PBEsol on HSE06 geometries run on wurtzite GaN in P63mc, Al on Ga's site next to a vacancy of Ga, charge -1, spin 1, about C1 symmetry, nucleus: Ga with 4 N at 1.92 to 1.96 Å, 1.92 Å from the atom with the most spin, the highest in isotropic coupling's size of 3 such finished: ⁶⁹Ga quadrupolar coupling constant CQ = 11.1 MHz, N↑ − N↓ in the atom's Voronoi cell = -0.002 electrons